Calculated properties

Q: What does transition-state theory on rev-vdW-DF2//r2SCAN+rVV10 give for the reaction Si2H6(g) → Si2H5* + H* (dissociative adsorption; Si2H5 goes to the Ge rest atom and H to the Ge adatom) at an adatom and the nearest rest atom (bare Ge and bare Ge) on clean adatom-covered Ge(111)-(2×2) surface (surface supercell of 1.66 nm²) (remark: r2SCAN+rVV10 missed its lab check on barriers; a lower path may exist)?
A: The log10 r (r in s⁻¹ per free site), from the gas phase at 1 Torr and 300 °C is -2.9, the log10 r (r in s⁻¹ per free site), from the gas phase at 1 Torr and 400 °C is -2.2, the log10 r (r in s⁻¹ per free site), from the gas phase at 1 Torr and 500 °C is -1.6, the log10 k_ads→TS (k in s⁻¹) at 300 °C is 4.0, the log10 k_ads→TS (k in s⁻¹) at 400 °C is 5.0 and the log10 k_ads→TS (k in s⁻¹) at 500 °C is 5.7.

Task: estimate the transition-state theory on r2SCAN+rVV10 result for the etch step (*Ge)SiCl3 + HCl(g) → *GeH + SiCl4(g) (HCl breaking the last Si-Ge back bond; once the site has reacted with 2 Cl2; Ge in place of two of the site's Si neighbours) on Si(100)-(2×1):Cl with one Cl on each dimer atom (cell area 1.18 nm²) (remark: this method missed its lab check on barriers; a higher saddle may lie on the way; a lower path may exist; includes the strain of a crowded layer; other bonds change too).
Answer: log10 r (r in s⁻¹ per free site) from the gas phase at 1 Torr, 25 °C -3.1, log10 r (r in s⁻¹ per free site) from the gas phase at 1 Torr, 250 °C -0.4 and log10 r (r in s⁻¹ per free site) from the gas phase at 1 Torr, 600 °C 1.2

Task: estimate the transition-state theory on HSE06-D3(BJ)//r2SCAN+rVV10 result for the reaction O-Zr(C5H5)(NMe2)2* + NH3 → O-Zr(C5H5)(NH2)(NMe2)* + HNMe2 (co-reactant's ligand exchange; following O-H* + ZrCp(NMe2)3 → O-Zr(C5H5)(NMe2)2* + HNMe2; the grafted Zr is bonded to one O of the surface) on silanol-terminated SiO2(101) in the α-cristobalite structure, αOH = 4.9 OH/nm² (single silanols only) (surface supercell of 1.63 nm²) (remark: r2SCAN+rVV10 missed its lab check on barriers; a barrierless path may exist; a higher saddle may lie on the way; a lower path may exist; other bonds change too; the products lie above the transition state).
Answer: log10 r (r in s⁻¹ per free site), from the gas phase at 1 Torr and 100 °C 0.4, log10 r (r in s⁻¹ per free site), from the gas phase at 1 Torr and 200 °C 0.5, log10 r (r in s⁻¹ per free site), from the gas phase at 1 Torr and 300 °C 0.6 and log10 r (r in s⁻¹ per free site), from the gas phase at 1 Torr and 400 °C 0.7

Q: What does transition-state theory on rev-vdW-DF2//r2SCAN+rVV10 give for the etch step (*C)3SiH + H2O(g) → (*C)2SiH(OH) + *CH (H2O breaking the Si-C back bond) on 4H-SiC(0001) with a monolayer of H (one on each outermost Si atom) (in-plane cell area of 0.98 nm²) (remark: r2SCAN+rVV10 missed its lab check on barriers; on the hexagonally stacked one of this polytype's two terraces)?
A: The log₁₀ of the barrier-crossing rate (s⁻¹ per free site) from the gas phase at 25 °C and 1 Torr is -35.8, the log₁₀ of the barrier-crossing rate (s⁻¹ per free site) from the gas phase at 250 °C and 1 Torr is -19.6, the log₁₀ of the barrier-crossing rate (s⁻¹ per free site) from the gas phase at 600 °C and 1 Torr is -10.8 and the log10 of the elementary-step rate constant in s⁻¹ from the adsorbed state at T = 25 °C is -29.7.

Task: estimate the transition-state theory on r2SCAN+rVV10 result for the ligand transfer F* + GeCl4 → Cl* + GeFCl3, which hands Cl to a top Hf atom (originally bonded to 6 F) on HfF4(100) (1.52 nm² cell) (remark: this method missed its lab check on barriers; the products lie above the transition state).
Answer: log10 r (r in s⁻¹ per free site) from the gas phase at 1 Torr, 150 °C -1.0, log10 r (r in s⁻¹ per free site) from the gas phase at 1 Torr, 250 °C -0.8, log10 r (r in s⁻¹ per free site) from the gas phase at 1 Torr, 350 °C -0.6, log10 k_ads→TS (s⁻¹) at 150 °C, adsorbed state as reactant 3.9, log10 k_ads→TS (s⁻¹) at 250 °C, adsorbed state as reactant 5.4 and log10 k_ads→TS (s⁻¹) at 350 °C, adsorbed state as reactant 6.4

Q: What does transition-state theory on r2SCAN+rVV10 give for the reaction PH3(g) + H* → PH2* + H2(g) (exchange with a surface group; the two bonds swap partners) at a surface Si atom on H-covered Si(001)-2×1, with one Ge atom just under the site (2.36 nm² cell) (remark: not checked against measurements)?
A: The log10 r (r in s⁻¹ per free site), from the gas phase at 1 Torr and 400 °C is -11.3, the log10 r (r in s⁻¹ per free site), from the gas phase at 1 Torr and 600 °C is -8.0, the log10 r (r in s⁻¹ per free site), from the gas phase at 1 Torr and 800 °C is -5.8 and the log10 r (r in s⁻¹ per free site), from the gas phase at 1 Torr and 1000 °C is -4.3.

Q: What does transition-state theory on r2SCAN+rVV10 give for the reaction AsH3(g) → AsH2* + H* (dissociative adsorption) at the two atoms of one dimer (bare Si and bare Si) on clean Si(001)-2×1 with one Sb atom just underneath the site (surface supercell of 2.36 nm²) (remark: this method missed its lab check on barriers)?
A: The log10 r (r in s⁻¹ per free site), from the gas phase at 1 Torr and 400 °C is 4.4, the log10 r (r in s⁻¹ per free site), from the gas phase at 1 Torr and 600 °C is 4.0, the log10 r (r in s⁻¹ per free site), from the gas phase at 1 Torr and 800 °C is 3.8 and the log10 r (r in s⁻¹ per free site), from the gas phase at 1 Torr and 1000 °C is 3.6.

Task: estimate the transition-state theory on HSE06-D3(BJ)//r2SCAN+rVV10 result for the ligand transfer O* + CCl4 → O-CCl3* + Cl*, which hands Cl to a top In atom (originally bonded to 5 O) on clean bixbyite In2O3(111) (cell area 1.78 nm²) (remark: not checked against measurements; a lower path may exist; the ligand ends on another atom).
Answer: log10 r (r in s⁻¹ per free site) from the gas phase at 1 Torr, 150 °C 1.0, log10 r (r in s⁻¹ per free site) from the gas phase at 1 Torr, 250 °C 1.2, log10 r (r in s⁻¹ per free site) from the gas phase at 1 Torr, 350 °C 1.4, log10 k_ads→TS (s⁻¹) at 150 °C, adsorbed state as reactant 2.5, log10 k_ads→TS (s⁻¹) at 250 °C, adsorbed state as reactant 4.6 and log10 k_ads→TS (s⁻¹) at 350 °C, adsorbed state as reactant 5.9

Q: What does transition-state theory on rev-vdW-DF2//r2SCAN+rVV10 give for the ligand transfer F* + SiCl3(CH3) → Cl* + SiFCl2(CH3), which hands Cl to a top Al atom (originally bonded to 2 O and 2 F) on amorphous Al2O3 (7.2 F nm⁻²) (cell area 1.11 nm²) (remark: r2SCAN+rVV10 missed its lab check on barriers; one patch of a glass that a learned potential made; the barrier may be largely the molecule's release from another site; the surface is metastable, as it has a lower form)?
A: The log10 r (r in s⁻¹ per free site) from the gas phase at 1 Torr, 150 °C is -1.6, the log10 r (r in s⁻¹ per free site) from the gas phase at 1 Torr, 250 °C is -1.3, the log10 r (r in s⁻¹ per free site) from the gas phase at 1 Torr, 350 °C is -1.0, the log10 k_ads→TS (s⁻¹) at 150 °C, adsorbed state as reactant is 3.6, the log10 k_ads→TS (s⁻¹) at 250 °C, adsorbed state as reactant is 5.1 and the log10 k_ads→TS (s⁻¹) at 350 °C, adsorbed state as reactant is 6.2.

Task: estimate the transition-state theory on HSE06-D3(BJ)//r2SCAN+rVV10 result for the etch step HCl(g) → Cl (on 1 Ga) + H (on 1 As) (HCl splitting its H-Cl bond, starting over Ga and As) on (110) face of GaAs with no preadsorbed species (in-plane cell area of 1.35 nm²) (remark: not checked against measurements; a barrierless path may exist; a lower path may exist).
Answer: log₁₀ of the barrier-crossing rate (s⁻¹ per free site) from the gas phase at 25 °C and 1 Torr 1.9, log₁₀ of the barrier-crossing rate (s⁻¹ per free site) from the gas phase at 250 °C and 1 Torr 2.2, log₁₀ of the barrier-crossing rate (s⁻¹ per free site) from the gas phase at 600 °C and 1 Torr 2.5, log10 of the elementary-step rate constant in s⁻¹ from the adsorbed state at T = 25 °C 5.2, log10 of the elementary-step rate constant in s⁻¹ from the adsorbed state at T = 250 °C 7.7 and log10 of the elementary-step rate constant in s⁻¹ from the adsorbed state at T = 600 °C 9.1

Task: estimate the transition-state theory on RPBE//r2SCAN+rVV10 result for the etch step (*N)3Si(NH2) + H2O(g) → (*N)2Si(NH2)(OH) + *NH (H2O breaking the Si-N back bond) on NH2/NH-terminated a-Si3N4 (4.3 NH2 nm⁻², 4.3 NH nm⁻²) (initial coordination shell of the reacting Si: 4 N at 1.72, 1.75, 1.77 and 1.77 Å, scissile bond 1.77 Å, supercell area 1.16 nm²) (remark: r2SCAN+rVV10 missed its lab check on barriers; a lower path may exist; its edge-sharing tetrahedra may be unusually reactive; one patch of a glass that a learned potential made; one site of one small amorphous model; the surface is metastable, as it has a lower form).
Answer: log₁₀ of the barrier-crossing rate (s⁻¹ per free site) from the gas phase at 25 °C and 1 Torr -36.4, log₁₀ of the barrier-crossing rate (s⁻¹ per free site) from the gas phase at 250 °C and 1 Torr -20.2, log₁₀ of the barrier-crossing rate (s⁻¹ per free site) from the gas phase at 600 °C and 1 Torr -11.5 and log10 of the elementary-step rate constant in s⁻¹ from the adsorbed state at T = 25 °C -27.8